Within PET-OMat-S (machine-learned potential), AlIrMo$_2$ in P4/mmm is found to have a lowest optical phonon frequency at Γ (imaginary shown as negative) of 118.8 cm^-1.
O$_6$Sr$_2$TiZr in Pmm2 (at 8 GPa) was studied in HSE, where its computed minimum direct energy gap equals 4.179 eV.
Au$_2$LaSi$_2$ in I4/mmm (-1% biaxial strain in the (001) plane) was studied in r²SCAN, where its density of states within about 0.2 eV of the Fermi energy equals 0.252 states/eV per atom, its strain energy equals 2.038 meV atom⁻¹ and its mean in-plane stress σ$_∥$ (positive = tensile) equals -1.722 GPa.
A two-dimensional structure of CdCl$_4$Mn (-2% uniaxial strain in its plane, at right angles to a shortest lattice vector) was studied in GGA-PBE, where its conduction band minimum below the vacuum level equals 4.18 eV.
Within GGA-PBE, CuPt-ordered AsGa$_2$P (-1.5% biaxial strain in the (11-20) plane) is found to have a strain energy of 5.063 meV atom⁻¹ and a mean in-plane stress σ$_∥$ (positive = tensile) of -2.387 GPa.
A two-dimensional structure of GaTe (gallium monotelluride) (+0.5% biaxial strain in its plane) was studied in GGA-PBEsol, where its ionization potential equals 5.05 eV.
Within r²SCAN, N$_5$Ti$_4$Zr in Immm (+2% biaxial strain in the (001) plane) is found to have a density of states within about 0.2 eV of the Fermi energy of 0.434 states/eV per atom, a strain energy of 13.63 meV atom⁻¹ and a mean in-plane stress σ$_∥$ (positive = tensile) of 10.75 GPa.
AlGaIn4P6 in No. 156 was studied in GGA-PBEsol, where its density equals 4.346 g cm⁻³, its ⟨d$_{NN}$⟩ equals 2.450 Å, its a-axis length equals 4.045 Å, its unit-cell parameter c equals 20.01 Å and its mean radius of the first coordination shell around the phosphorus site equals 2.483 Å.
Within BLYP, TlCuTiN2 in P-4m2 is found to have a density of states within about 0.2 eV of the Fermi energy of 0.263 states/eV per atom.
Within GGA-PBEsol, GeO$_4$Si in C2 (-0.75% biaxial strain in the (001) plane) is found to have a m$_e$* of 0.63 m_0.
CN$_2$SSr$_6$ in P4/mmm was studied in PET-MAD-S 1.6 (machine-learned potential) (remark: without LO-TO splitting), where its highest Γ-point phonon frequency equals 482 cm^-1.
PdPtTe2 in P-3m1 (at 2 GPa) was studied in GGA-PBEsol, where its cell volume per atom equals 21.1 Å³/atom.
Within GGA-PBE, NbO$_6$Pb$_2$Sc in Pmm2 (remark: doubtful) is found to have a hole effective mass (harmonic mean over directions) of 0.617 m_0.
Within WC, LiCl in P63/mmc is found to have a m$_e$* of 0.46 m_0.
TiSi2O6 in C222 (at 6 GPa) was studied in GGA-PBEsol, where its a-axis length equals 5.067 Å, its b equals 9.191 Å, its unit-cell parameter c equals 5.770 Å, its density equals 2.472 g cm⁻³, its ⟨d$_{NN}$⟩ equals 1.625 Å and its shortest Si nearest-neighbour distance equals 1.600 Å.
Within PET-OMat-S (machine-learned potential), OsMnO4 in Cmmm (remark: doubtful: it relaxed to a cell whose proportions differ from the given one's by over 8%) is found to have a cell volume per atom of 11.5 Å³/atom.